First-principles data

non-crystalline SiCN hydrogenated to 21 at.% H (cell formula Si46N32C26H28), one N2 molecule / transition-state theory on PBE0-D3(BJ) on r²SCAN+rVV10 geometries (remark: not checked against measurements; the glass is a bond-switching model; for the intact gas, which may also react with the glass; may be too low, as a cell with no path isn't counted; uncertain by an order of magnitude or more; a real film may be far more permeable; in some cells the gas only turns or shifts at the saddle, or the gas is partly an ion, which semilocal DFT favours, or the top is approximate, as no saddle converged) / median log10 gas permeability over 4 cells (mol·m⁻¹·s⁻¹·Pa⁻¹, dilute limit, 25 °C): -48.4 / median log10 gas permeability over 4 cells (mol·m⁻¹·s⁻¹·Pa⁻¹, dilute limit, 200 °C): -36.2 / median log10 gas permeability over 4 cells (mol·m⁻¹·s⁻¹·Pa⁻¹, dilute limit, 400 °C): -30.0
amorphous SiO2 (low density), one H2 molecule / transition-state theory on r²SCAN+rVV10 (remark: not checked against measurements; the glass is a bond-switching model; may be far too high, as there is hardly a barrier; uncertain by an order of magnitude or more; a real film may be far more permeable; in some cells the top is approximate, as no saddle converged, or one of the path's saddles is unconfirmed, so the barrier may be too low) / median log10 gas permeability over 5 cells (mol·m⁻¹·s⁻¹·Pa⁻¹, dilute limit, 25 °C): -12.1 / median log10 gas permeability over 5 cells (mol·m⁻¹·s⁻¹·Pa⁻¹, dilute limit, 200 °C): -12.1 / median log10 gas permeability over 5 cells (mol·m⁻¹·s⁻¹·Pa⁻¹, dilute limit, 400 °C): -12.0 / median log10 gas permeability over 5 cells (mol·m⁻¹·s⁻¹·Pa⁻¹, dilute limit, 900 °C): -11.8
low-k organosilicate glass (SiCOH) with a 2:3 CH3:Si ratio (Si27C18O45H54 supercell), one H2 molecule, at the bottleneck of one simulation cell, centered 2.01 Å from the nearest atom of the unperturbed glass, shortest guest–host contact H···H 2.38 Å / transition-state theory on r²SCAN+rVV10 (remark: not checked against measurements; the glass is a bond-switching model; the top is approximate, as no saddle converged; uncertain by an order of magnitude or more; a real film may be far more permeable) / log10 permeability coefficient (mol m⁻¹ s⁻¹ Pa⁻¹) for that cell at 25 °C, dilute gas: -13.1 / log10 permeability coefficient (mol m⁻¹ s⁻¹ Pa⁻¹) for that cell at 200 °C, dilute gas: -12.7 / log10 permeability coefficient (mol m⁻¹ s⁻¹ Pa⁻¹) for that cell at 400 °C, dilute gas: -12.4
hydrogen-containing amorphous carbon (36 at.% H, cell formula C96H54), one H2 molecule, at the bottleneck of a single glass model, 26-ring of C atoms, centered 1.43 Å from the nearest atom of the undeformed glass, closest gas–glass pair H–H at 1.68 Å / transition-state theory on r²SCAN+rVV10 (remark: this method missed its lab check on average over such films; the glass is a bond-switching model; uncertain by an order of magnitude or more; a real film may be far more permeable) / log10 permeability coefficient (mol m⁻¹ s⁻¹ Pa⁻¹) for that cell at 25 °C, dilute gas: -28.0 / log10 permeability coefficient (mol m⁻¹ s⁻¹ Pa⁻¹) for that cell at 200 °C, dilute gas: -22.5 / log10 permeability coefficient (mol m⁻¹ s⁻¹ Pa⁻¹) for that cell at 400 °C, dilute gas: -19.7
amorphous Al2SiO5, one Ar atom, at one cell's bottleneck, in a ring of 4 Al, 2 Si and 6 O atoms, centred 1.96 Å from the nearest atom of the undisturbed glass, closest contact Ar to O 2.55 Å / transition-state theory on r²SCAN+rVV10 (remark: not checked against measurements; a learned potential made the glass; bonds of the glass change; uncertain by an order of magnitude or more; a real film may be far more permeable) / log10 permeability coefficient (mol m⁻¹ s⁻¹ Pa⁻¹) for that cell at 25 °C, dilute gas: -60.2 / log10 permeability coefficient (mol m⁻¹ s⁻¹ Pa⁻¹) for that cell at 200 °C, dilute gas: -43.1 / log10 permeability coefficient (mol m⁻¹ s⁻¹ Pa⁻¹) for that cell at 400 °C, dilute gas: -34.5 / log10 permeability coefficient (mol m⁻¹ s⁻¹ Pa⁻¹) for that cell at 900 °C, dilute gas: -25.7
FSG (SiOF) with 7 at.% F (modeled as Si36F8O68), one H2O molecule, single-cell bottleneck in a ring containing 11 silicon and 11 oxygen atoms, center-to-nearest-atom distance 1.96 Å in the pristine glass, closest approach 2.30 Å between H and O / transition-state theory on r²SCAN+rVV10 (remark: not checked against measurements; the glass is a bond-switching model; uncertain by an order of magnitude or more; a real film may be far more permeable) / log10 permeability coefficient (mol m⁻¹ s⁻¹ Pa⁻¹) for that cell at 200 °C, dilute gas: -14.9 / log10 permeability coefficient (mol m⁻¹ s⁻¹ Pa⁻¹) for that cell at 400 °C, dilute gas: -14.9 / log10 permeability coefficient (mol m⁻¹ s⁻¹ Pa⁻¹) for that cell at 900 °C, dilute gas: -14.7
amorphous ZrO2, one H2 molecule / transition-state theory on r²SCAN+rVV10 (remark: not checked against measurements; a learned potential made the glass; for the intact gas, which may also react with the glass; uncertain by an order of magnitude or more; a real film may be far more permeable; in some cells the gas reacts beyond the saddle, or a lower path may be missing) / median log10 gas permeability over 5 cells (mol·m⁻¹·s⁻¹·Pa⁻¹, dilute limit, 25 °C): -50.1 / median log10 gas permeability over 5 cells (mol·m⁻¹·s⁻¹·Pa⁻¹, dilute limit, 200 °C): -36.7 / median log10 gas permeability over 5 cells (mol·m⁻¹·s⁻¹·Pa⁻¹, dilute limit, 400 °C): -29.9
borophosphosilicate glass with three B and two P to 14 Si (modelled as Si28B6P4O75), one N2 molecule / transition-state theory on PBE0-D3(BJ) on r²SCAN+rVV10 geometries (remark: not checked against measurements; the glass is a bond-switching model; uncertain by an order of magnitude or more; a real film may be far more permeable) / median log10 gas permeability over 5 cells (mol·m⁻¹·s⁻¹·Pa⁻¹, dilute limit, 25 °C): -32.3 / median log10 gas permeability over 5 cells (mol·m⁻¹·s⁻¹·Pa⁻¹, dilute limit, 200 °C): -25.8 / median log10 gas permeability over 5 cells (mol·m⁻¹·s⁻¹·Pa⁻¹, dilute limit, 400 °C): -22.5 / median log10 gas permeability over 5 cells (mol·m⁻¹·s⁻¹·Pa⁻¹, dilute limit, 900 °C): -19.0
amorphous Al2O3, one Ar atom / transition-state theory on r²SCAN on r²SCAN+rVV10 geometries (remark: not checked against measurements; a learned potential made the glass; uncertain by an order of magnitude or more; a real film may be far more permeable; in some cells the gas only turns or shifts at the saddle, or a lower path may be missing) / median log10 gas permeability over 5 cells (mol·m⁻¹·s⁻¹·Pa⁻¹, dilute limit, 25 °C): -103.1 / median log10 gas permeability over 5 cells (mol·m⁻¹·s⁻¹·Pa⁻¹, dilute limit, 200 °C): -70.3 / median log10 gas permeability over 5 cells (mol·m⁻¹·s⁻¹·Pa⁻¹, dilute limit, 400 °C): -53.7
hydrogenated amorphous silicon nitride (a-SiN:H, 20 at.% H, Si44N62H26 supercell), one HF molecule, at the limiting constriction of one model cell, a ring with 7 Si and 7 N, centered 0.88 Å from the closest atom of the gas-free glass, tightest contact H–H at 1.09 Å / transition-state theory on r²SCAN+rVV10 (remark: not checked against measurements; the glass is a bond-switching model; may hold only below about 10^-1 Pa; for the intact gas, which may also react with the glass; uncertain by an order of magnitude or more; a real film may be far more permeable) / log10 permeability coefficient (mol m⁻¹ s⁻¹ Pa⁻¹) for that cell at 25 °C, dilute gas: -52.6
organosilicate glass (SiCOH) with one methyl group to each Si (modelled as Si22C22O33H66), one CO molecule, at one cell's bottleneck, centred 1.75 Å from the nearest atom of the undisturbed glass, closest contact C to H 2.43 Å / transition-state theory on r²SCAN+rVV10 (remark: not checked against measurements; the glass is a bond-switching model; what the saddle joins is unconfirmed; the top is approximate, as no saddle converged; uncertain by an order of magnitude or more; a real film may be far more permeable) / log10 permeability coefficient (mol m⁻¹ s⁻¹ Pa⁻¹) for that cell at 25 °C, dilute gas: -16.2 / log10 permeability coefficient (mol m⁻¹ s⁻¹ Pa⁻¹) for that cell at 200 °C, dilute gas: -15.5 / log10 permeability coefficient (mol m⁻¹ s⁻¹ Pa⁻¹) for that cell at 400 °C, dilute gas: -15.2
non-crystalline SiOCN with 11 atom % H (represented by Si40O40N18C10H14), one Kr atom / transition-state theory on r²SCAN on r²SCAN+rVV10 geometries (remark: not checked against measurements; the glass is a bond-switching model; uncertain by an order of magnitude or more; a real film may be far more permeable) / median log10 gas permeability over 5 cells (mol·m⁻¹·s⁻¹·Pa⁻¹, dilute limit, 200 °C): -33.8 / median log10 gas permeability over 5 cells (mol·m⁻¹·s⁻¹·Pa⁻¹, dilute limit, 400 °C): -28.0
amorphous sp²-bonded BN, one Xe atom / transition-state theory on rev-vdW-DF2 on r²SCAN+rVV10 geometries (remark: not checked against measurements; the glass is a bond-switching model; uncertain by an order of magnitude or more; a real film may be far more permeable) / median log10 gas permeability over 5 cells (mol·m⁻¹·s⁻¹·Pa⁻¹, dilute limit, 25 °C): -92.8 / median log10 gas permeability over 5 cells (mol·m⁻¹·s⁻¹·Pa⁻¹, dilute limit, 200 °C): -63.8 / median log10 gas permeability over 5 cells (mol·m⁻¹·s⁻¹·Pa⁻¹, dilute limit, 400 °C): -49.1
amorphous SiBCN with 8% H (modelled as Si28B24N54C8H10), one H2 molecule, at one cell's bottleneck, in a ring of 4 Si, 3 B and 7 N atoms, centred 1.89 Å from the nearest atom of the undisturbed glass, closest contact H to N 1.93 Å / transition-state theory on r²SCAN+rVV10 (remark: not checked against measurements; the glass is a bond-switching model; for the intact gas, which may also react with the glass; uncertain by an order of magnitude or more; a real film may be far more permeable) / log10 permeability coefficient (mol m⁻¹ s⁻¹ Pa⁻¹) for that cell at 25 °C, dilute gas: -36.2 / log10 permeability coefficient (mol m⁻¹ s⁻¹ Pa⁻¹) for that cell at 200 °C, dilute gas: -27.9 / log10 permeability coefficient (mol m⁻¹ s⁻¹ Pa⁻¹) for that cell at 400 °C, dilute gas: -23.6
P2O5-SiO2 glass with an atomic ratio Si:P of 8:1 (model composition Si32P4O74), one NH3 molecule / transition-state theory on r²SCAN on r²SCAN+rVV10 geometries (remark: not checked against measurements; the glass is a bond-switching model; uncertain by an order of magnitude or more; a real film may be far more permeable; in some cells a lower path may be missing) / median log10 gas permeability over 5 cells (mol·m⁻¹·s⁻¹·Pa⁻¹, dilute limit, 200 °C): -20.9 / median log10 gas permeability over 5 cells (mol·m⁻¹·s⁻¹·Pa⁻¹, dilute limit, 400 °C): -19.5 / median log10 gas permeability over 5 cells (mol·m⁻¹·s⁻¹·Pa⁻¹, dilute limit, 900 °C): -17.9
low-k organosilicate glass (SiCOH) with a 1:3 CH3:Si ratio (Si30C10O55H30 supercell), one N2 molecule, single-cell bottleneck, center-to-nearest-atom distance 1.34 Å in the pristine glass, closest approach 2.47 Å between N and H / transition-state theory on r²SCAN+rVV10 (remark: not checked against measurements; the glass is a bond-switching model; uncertain by an order of magnitude or more; a real film may be far more permeable) / log10 permeability coefficient (mol m⁻¹ s⁻¹ Pa⁻¹) for that cell at 25 °C, dilute gas: -23.7 / log10 permeability coefficient (mol m⁻¹ s⁻¹ Pa⁻¹) for that cell at 200 °C, dilute gas: -20.3 / log10 permeability coefficient (mol m⁻¹ s⁻¹ Pa⁻¹) for that cell at 400 °C, dilute gas: -18.5
hydrogenated amorphous SiC with 42 atomic percent hydrogen (simulated as Si40C44H60), one triplet O2 molecule, in a ring of 9 Si and 9 C atoms at the bottleneck of a single cell, with a closest contact of 1.87 Å (O–H), centered 1.66 Å from the nearest atom in the unperturbed amorphous structure / transition-state theory on r²SCAN+rVV10 (remark: not checked against measurements; the glass is a bond-switching model; the search can miss sites where the gas takes an electron or reacts; uncertain by an order of magnitude or more; a real film may be far more permeable) / log10 permeability coefficient (mol m⁻¹ s⁻¹ Pa⁻¹) for that cell at 25 °C, dilute gas: -41.8 / log10 permeability coefficient (mol m⁻¹ s⁻¹ Pa⁻¹) for that cell at 200 °C, dilute gas: -32.1 / log10 permeability coefficient (mol m⁻¹ s⁻¹ Pa⁻¹) for that cell at 400 °C, dilute gas: -27.2
non-crystalline SiCN hydrogenated to 39 at.% H (cell formula Si36N22C28H54), one NH3 molecule / transition-state theory on r²SCAN on r²SCAN+rVV10 geometries (remark: not checked against measurements; the glass is a bond-switching model; may hold only below about 10^4 Pa; uncertain by an order of magnitude or more; a real film may be far more permeable; in some cells a lower path may be missing) / median log10 gas permeability over 5 cells (mol·m⁻¹·s⁻¹·Pa⁻¹, dilute limit, 25 °C): -24.2
amorphous Nb2O5, one H2 molecule, at one cell's bottleneck, in a ring of 6 Nb and 6 O atoms, centred 2.03 Å from the nearest atom of the undisturbed glass, closest contact H to O 2.04 Å / transition-state theory on r²SCAN+rVV10 (remark: not checked against measurements; a learned potential made the glass; uncertain by an order of magnitude or more; a real film may be far more permeable) / log10 permeability coefficient (mol m⁻¹ s⁻¹ Pa⁻¹) for that cell at 25 °C, dilute gas: -28.9 / log10 permeability coefficient (mol m⁻¹ s⁻¹ Pa⁻¹) for that cell at 200 °C, dilute gas: -23.2 / log10 permeability coefficient (mol m⁻¹ s⁻¹ Pa⁻¹) for that cell at 400 °C, dilute gas: -20.3
carbon-bridged OSG (SiCOH) with bridging CH2:O = 1:3 (model Si32C16O48H32), one HF molecule / transition-state theory on rev-vdW-DF2 on r²SCAN+rVV10 geometries (remark: not checked against measurements; the glass is a bond-switching model; may hold only below about 10^2 Pa; uncertain by an order of magnitude or more; a real film may be far more permeable) / median log10 gas permeability over 5 cells (mol·m⁻¹·s⁻¹·Pa⁻¹, dilute limit, 25 °C): -14.4
a-Si:H with 10 at.% H (H12Si108 model), one H2O molecule, at the bottleneck of a single glass model, 16-ring of Si atoms, centered 1.42 Å from the nearest atom of the undeformed glass, closest gas–glass pair H–H at 1.39 Å / transition-state theory on r²SCAN+rVV10 (remark: not checked against measurements; a learned potential made the glass; for the intact gas, which may also react with the glass; one of the path's saddles is unconfirmed, so the barrier may be too low; uncertain by an order of magnitude or more; a real film may be far more permeable) / log10 permeability coefficient (mol m⁻¹ s⁻¹ Pa⁻¹) for that cell at 200 °C, dilute gas: -26.5 / log10 permeability coefficient (mol m⁻¹ s⁻¹ Pa⁻¹) for that cell at 400 °C, dilute gas: -23.1
vitreous HfSiO4, one He atom, single-cell bottleneck in a ring containing 3 hafnium, 2 silicon and 5 oxygen atoms, center-to-nearest-atom distance 2.01 Å in the pristine glass, closest approach 2.28 Å between He and O / transition-state theory on r²SCAN+rVV10 (remark: not checked against measurements; a learned potential made the glass; uncertain by an order of magnitude or more; a real film may be far more permeable) / log10 permeability coefficient (mol m⁻¹ s⁻¹ Pa⁻¹) for that cell at 25 °C, dilute gas: -21.7 / log10 permeability coefficient (mol m⁻¹ s⁻¹ Pa⁻¹) for that cell at 200 °C, dilute gas: -18.6 / log10 permeability coefficient (mol m⁻¹ s⁻¹ Pa⁻¹) for that cell at 400 °C, dilute gas: -17.0 / log10 permeability coefficient (mol m⁻¹ s⁻¹ Pa⁻¹) for that cell at 900 °C, dilute gas: -15.3
amorphous SiOₓ with x = 1.75 (modelled as Si40O70), one H2O molecule, at one cell's bottleneck, in a ring of 11 Si and 9 O atoms, centred 2.03 Å from the nearest atom of the undisturbed glass, closest contact H to O 1.68 Å / transition-state theory on r²SCAN+rVV10 (remark: not checked against measurements; the glass is a bond-switching model; uncertain by an order of magnitude or more; a real film may be far more permeable) / log10 permeability coefficient (mol m⁻¹ s⁻¹ Pa⁻¹) for that cell at 200 °C, dilute gas: -19.2 / log10 permeability coefficient (mol m⁻¹ s⁻¹ Pa⁻¹) for that cell at 400 °C, dilute gas: -18.0 / log10 permeability coefficient (mol m⁻¹ s⁻¹ Pa⁻¹) for that cell at 900 °C, dilute gas: -16.7
borosilicate glass with an atomic ratio B:Si = 4:15 (modeled as Si30B8O72), one Ar atom, single-cell bottleneck in a ring containing 8 silicon, 3 boron and 11 oxygen atoms, center-to-nearest-atom distance 1.92 Å in the pristine glass, closest approach 2.67 Å between Ar and O / transition-state theory on r²SCAN+rVV10 (remark: not checked against measurements; the glass is a bond-switching model; uncertain by an order of magnitude or more; a real film may be far more permeable) / log10 permeability coefficient (mol m⁻¹ s⁻¹ Pa⁻¹) for that cell at 200 °C, dilute gas: -23.7 / log10 permeability coefficient (mol m⁻¹ s⁻¹ Pa⁻¹) for that cell at 400 °C, dilute gas: -20.8 / log10 permeability coefficient (mol m⁻¹ s⁻¹ Pa⁻¹) for that cell at 900 °C, dilute gas: -17.9
amorphous SiO2 network averaging 1/6 OH group per Si atom (model stoichiometry Si36O75H6), one N2 molecule / transition-state theory on r²SCAN on r²SCAN+rVV10 geometries (remark: not checked against measurements; the glass is a bond-switching model; uncertain by an order of magnitude or more; a real film may be far more permeable; in some cells the top is approximate, as no saddle converged, or the barrier is only a lower bound for its path) / median log10 gas permeability over 5 cells (mol·m⁻¹·s⁻¹·Pa⁻¹, dilute limit, 25 °C): -32.9 / median log10 gas permeability over 5 cells (mol·m⁻¹·s⁻¹·Pa⁻¹, dilute limit, 200 °C): -26.2 / median log10 gas permeability over 5 cells (mol·m⁻¹·s⁻¹·Pa⁻¹, dilute limit, 400 °C): -22.7
amorphous SiOC (9 at.% C, no H, modeled as Si42C10O64), one Kr atom / transition-state theory on rev-vdW-DF2 on r²SCAN+rVV10 geometries (remark: not checked against measurements; the glass is a bond-switching model; may hold only below about 10^4 Pa; uncertain by an order of magnitude or more; a real film may be far more permeable) / median log10 gas permeability over 5 cells (mol·m⁻¹·s⁻¹·Pa⁻¹, dilute limit, 25 °C): -40.0
amorphous HfO2, one H2 molecule, at one cell's bottleneck, in a ring of 5 Hf and 5 O atoms, centred 0.88 Å from the nearest atom of the undisturbed glass, closest contact H to O 1.74 Å / transition-state theory on r²SCAN+rVV10 (remark: not checked against measurements; a learned potential made the glass; bonds of the glass change; for the intact gas, which may also react with the glass; uncertain by an order of magnitude or more; a real film may be far more permeable) / log10 permeability coefficient (mol m⁻¹ s⁻¹ Pa⁻¹) for that cell at 25 °C, dilute gas: -37.4 / log10 permeability coefficient (mol m⁻¹ s⁻¹ Pa⁻¹) for that cell at 200 °C, dilute gas: -28.7 / log10 permeability coefficient (mol m⁻¹ s⁻¹ Pa⁻¹) for that cell at 400 °C, dilute gas: -24.2
vitreous TiO2, one Ar atom, single-cell bottleneck in a ring containing 5 titanium and 5 oxygen atoms, center-to-nearest-atom distance 1.62 Å in the pristine glass, closest approach 2.44 Å between Ar and O / transition-state theory on r²SCAN+rVV10 (remark: not checked against measurements; a learned potential made the glass; bonds of the glass change; uncertain by an order of magnitude or more; a real film may be far more permeable) / log10 permeability coefficient (mol m⁻¹ s⁻¹ Pa⁻¹) for that cell at 25 °C, dilute gas: -76.0 / log10 permeability coefficient (mol m⁻¹ s⁻¹ Pa⁻¹) for that cell at 200 °C, dilute gas: -53.3 / log10 permeability coefficient (mol m⁻¹ s⁻¹ Pa⁻¹) for that cell at 400 °C, dilute gas: -41.7
vitreous Si4O5N2, one Ne atom / transition-state theory on r²SCAN+rVV10 (remark: not checked against measurements; a learned potential made the glass; uncertain by an order of magnitude or more; a real film may be far more permeable; in some cells the top is approximate, as no saddle converged, or the barrier is only a lower bound for its path) / median log10 gas permeability over 5 cells (mol·m⁻¹·s⁻¹·Pa⁻¹, dilute limit, 25 °C): -24.9 / median log10 gas permeability over 5 cells (mol·m⁻¹·s⁻¹·Pa⁻¹, dilute limit, 200 °C): -20.7 / median log10 gas permeability over 5 cells (mol·m⁻¹·s⁻¹·Pa⁻¹, dilute limit, 400 °C): -18.5 / median log10 gas permeability over 5 cells (mol·m⁻¹·s⁻¹·Pa⁻¹, dilute limit, 900 °C): -16.3
vitreous Si2N2O, one Ne atom, at the diffusion bottleneck of one model cell, within a ring of 5 silicon, 4 nitrogen and 1 oxygen atoms, centred 2.07 Å from the nearest atom of the undistorted glass, with a closest contact of 2.31 Å between Ne and N / transition-state theory on r²SCAN+rVV10 (remark: not checked against measurements; a learned potential made the glass; uncertain by an order of magnitude or more; a real film may be far more permeable) / log10 permeability coefficient (mol m⁻¹ s⁻¹ Pa⁻¹) for that cell at 25 °C, dilute gas: -43.8 / log10 permeability coefficient (mol m⁻¹ s⁻¹ Pa⁻¹) for that cell at 200 °C, dilute gas: -32.9 / log10 permeability coefficient (mol m⁻¹ s⁻¹ Pa⁻¹) for that cell at 400 °C, dilute gas: -27.3 / log10 permeability coefficient (mol m⁻¹ s⁻¹ Pa⁻¹) for that cell at 900 °C, dilute gas: -21.7
amorphous Si3N4, one H2 molecule / transition-state theory on r²SCAN on r²SCAN+rVV10 geometries (remark: not checked against measurements; a learned potential made the glass; for the intact gas, which may also react with the glass; uncertain by an order of magnitude or more; a real film may be far more permeable; in some cells the gas reacts beyond the saddle) / median log10 gas permeability over 5 cells (mol·m⁻¹·s⁻¹·Pa⁻¹, dilute limit, 25 °C): -64.9 / median log10 gas permeability over 5 cells (mol·m⁻¹·s⁻¹·Pa⁻¹, dilute limit, 200 °C): -45.9 / median log10 gas permeability over 5 cells (mol·m⁻¹·s⁻¹·Pa⁻¹, dilute limit, 400 °C): -36.3 / median log10 gas permeability over 5 cells (mol·m⁻¹·s⁻¹·Pa⁻¹, dilute limit, 900 °C): -26.6